TlInSeCl6 (space group I-4), -2.4% uniaxial strain along [001] by PBEsol → ⟨ε_∞⟩ 5.180, static refractive index n(0) averaged over directions 2.276